the reaction N2H4* → 2 NH2* on Ir(111) precovered with 1.9 hfac per nm², 1.61 nm² cell, hfac: hexafluoroacetylacetonate by harmonic transition-state theory on RPBE//rev-vdW-DF2 (remark: the layer rearranges into a higher form than its reference, and a lower one may exist; the barrier may be too low, as DFT didn't follow the whole path) -> log10(k_rev/s⁻¹) at 300 °C, per site at unit coverages 7.1
reaction Ru(PhEt)* + O* → Ru(cyclo[C(CHCH3)CHCHCHCHCH])* + OH* on Ru(10-11), PhEt: ethylbenzene by harmonic transition-state theory on rev-vdW-DF2 (remark: this method missed its lab check on barriers; an adsorbate's ring lies on the surface, and has nearly left its metal; the barrier may be too low, as DFT didn't follow the whole path) -> log10(k_rev/s⁻¹) at 300 °C, per site at unit coverages 0.6
reaction CH3* → CH2* + H* on Si-terminated NbSi2(10-12) precovered with 7.8 CH3 per nm², surface cell area 1.53 nm² by harmonic transition-state theory on rev-vdW-DF2 (remark: this method missed its lab check on clean surfaces' barriers; the surface itself rearranges; an adsorbed state may be short-lived; the layer rearranges into a higher form than its reference, and a lower one may exist; may include a further rebuilding of the surface) -> log10(k_rev/s⁻¹) at 300 °C, per site at unit coverages 7.3
reaction Rh(EtCp)(cod)* + O* → Rh(EtCp)* + cyclo[CH(O)CH2CH2CHCHCH2CH2CH]* on Rh(100), cod: 1,5-cyclooctadiene by harmonic transition-state theory on optB88-vdW//rev-vdW-DF2 (remark: the same calculation in rev-vdW-DF2 missed its lab check on barriers; only an estimate, as no saddle converged) -> log10(k_rev/s⁻¹) at 300 °C, per site at unit coverages -28.0